Simulation summary

## InGaZnO4, recoiling O atom, layered, Ga/Zn-ordered structure, axes b < a < c, bonded to 2 Ga and 2 Zn, 182-atom cell at 0 K, kicked about 3° off the line of one of its bonds, towards that neighbour, 3° from pointing at a bonded neighbour, 82° from the c axis, on a line that passes 0.1 Å from the Ga atom 1.9 Å ahead, one trajectory after a recoil of 35.7 eV
PBEsol on r2SCAN geometries results
remark: not checked against measurements; may be off, as a trajectory didn't conserve energy well
potential energy over the perfect crystal's (at the trajectory's highest frame): 28.73 eV

## AlAs [F-43m], recoiling As atom, struck atom bonded to 4 Al, 14.3 eV transferred, single event, 144 atoms per cell, 0 K, initial momentum along [1 0.08 0.09], 55° off the direction to a bonded atom, Al lying 4.5 Å downrange at a lateral offset of 1.5 Å
HSE06 on r2SCAN geometries results
remark: not checked against measurements
potential energy over the perfect crystal's (at the trajectory's highest frame): 11.54 eV

## CSi [P6_3mc], recoiling C atom, single 67.5 eV recoil event, 4H structure, one of the nonequivalent lattice sites, 4-fold coordinated by Si, 192-atom simulation cell, T = 0 K, initial velocity along [0.01 0.04 -0.05 1] at 69° to a nearest-neighbor direction, aimed 0.1 Å wide of the Si atom 3.1 Å ahead
r2SCAN molecular dynamics results
potential energy over the perfect crystal's (at 2.4 fs): 3.93 eV
potential energy over the perfect crystal's (at 3.44 fs): 6.57 eV
potential energy over the perfect crystal's (at 4.86 fs): 12.15 eV
potential energy over the perfect crystal's (at 7.12 fs): 41.63 eV
potential energy over the perfect crystal's (at 10.87 fs): 19.04 eV
potential energy over the perfect crystal's (at 16.29 fs): 21.00 eV

## BN, recoiling B atom, hexagonal BN structure, bonded to 3 N, 192-atom cell at 0 K, at r2SCAN+rVV10's lattice, kicked about 3° off [11-20], 33° from pointing at a bonded neighbour, on a line that passes 0.1 Å from the B atom 2.5 Å ahead, one trajectory after a recoil of 81 eV
HSE06 on r2SCAN geometries results
remark: not checked against measurements
potential energy over the perfect crystal's (at the trajectory's highest frame): 57.21 eV